Simulation summary

HfTe3 in P21/m, Zr substituting for Hf, 1 in 8; PET-OMAD-S (machine-learned potential) (remark: doubtful: it includes the strain energy of another functional's geometry); energy of substitution: -0.4 eV
Co8MoNb3 in Cm, neutral Va_Co (site 2 of 6), supercell size: 36 atoms, reference: pure elements; SOGGA (remark: doubtful: it includes the strain energy of another functional's geometry); ΔEf: 2.2 eV
As2Se5Sn2 in P-3m1, S_Se (next to 3 As), substitution level 1/20; r2SCAN+rVV10 (remark: doubtful: the cells may differ in a second way, such as a distortion that only some of them made, so their differences needn't come from the stated change); computed widest band gap in the vicinity of the Fermi level: 0.273 eV
CoFeNi4 in Pmm2, (110) slab, d_slab = 8.0 Å; r2SCAN+rVV10; DOS near EF (about ±0.2 eV): 0.866 states/eV per atom; spin polarisation near the Fermi level: -65.51 %; maximum spin magnetic moment on a single atom: 3.203 μB
CaIr2Zr in P4/mmm; r2SCAN; average volume per atom: 19 Å^3/atom
GaNTi2 in R3m, (11-20) slab, d_slab = 5.9 Å; HISS; DOS near EF (about ±0.2 eV): 0.395 states/eV per atom
IrSi7Y4 in P-6m2, middle pair; MACE-MPA-0 (machine-learned potential) (remark: doubtful: the cell, or its vacuum, may be too small for this result); pair interaction energy E_int (negative values indicate attraction): 0.380 eV
AgLaO8SSe in P3m1; HSE06; median optical transition energy: 12.40 eV
Cd3Zn2Te4Se in Cm; PET-MAD-S 1.6 (machine-learned potential); VRH shear modulus G: 17.10 GPa; Young's modulus E in the Hill approximation: 45.25 GPa; ω_max(Γ) of the simulation cell: 194.2 cm-1; ΔE_mix vs. Cm Cd3Zn2Se5 and Cm Cd3Zn2Te5: 12.62 meV atom⁻¹; polycrystalline Poisson's ratio ν (Hill average): 0.323; speed of sound (longitudinal, polycrystalline): 3.396 km/s
B5CMo10 in F222, two widely spaced dopants; HSE06; DOS near EF (about ±0.4 eV): 0.443 states/eV per atom
MgNNiRh2 in P4/mmm, Mn_Ni, substitution level 1/6; vdW-DF2 (remark: doubtful: it includes the strain energy of another functional's geometry); energy of substitution: -0.5 eV
HgSb2 in I4_1/amd, (110) slab, d_slab = 8.2 Å; r2SCAN+SOC; computed energy band gap: 0.6 eV
NbTa7Mo in Imm2; r2SCAN+D3(BJ); average volume per atom: 17 Å^3/atom
Au2BrI in P4_2cm, isolated sheet, 1-layer; r2SCAN+D3(BJ); harmonic mean of the directional hole effective masses: 0.438 m_e
Au2BaCa2 in Cmc2_1; LDA (remark: doubtful); DOS near EF (about ±0.2 eV): 0.692 states/eV per atom
Y3Sc2AlN6 in C2/m, (010) surface, 9.8 Å film; r2SCAN; average nearest-neighbour interatomic distance: 2.084 angstrom; geometric slab thickness excluding atomic radii: 8.485 angstrom; shortest interatomic distance: 1.877 angstrom
Cl4Cs2FZn in P4/mmm; PBEsol; DOS near EF (about ±0.4 eV): 1.422 states/eV per atom
AlBiTe3 in P2_1/m, (010) slab, d_slab = 12.4 Å; PBEsol; average nearest-neighbour interatomic distance: 2.739 angstrom; geometric slab thickness excluding atomic radii: 11.31 angstrom; shortest interatomic distance: 2.593 angstrom
AlSbTe3 in P2_1/m, (010) slab, d_slab = 8.1 Å; EV93; electron affinity: 3.6 eV
BaLaNO in R3m, (11-20) slab, d_slab = 9.4 Å; r2SCAN+rVV10; ionization potential (IP): 2.3 eV
HLiNd2O3 in Immm, (010) slab, d_slab = 7.3 Å; r2SCAN; electron affinity: 2.8 eV
Mo8NbTa2 in C2/m; PET-OMat-S (machine-learned potential); average volume per atom: 16 Å^3/atom
AuNiPd2 in R-3m, (10-10) slab, d_slab = 4.8 Å; PBEsol; surface energy γ: 1.7 J m⁻²
BaAu3Ga2 in P6/mmm; r2SCAN; DOS near EF (about ±0.4 eV): 0.419 states/eV per atom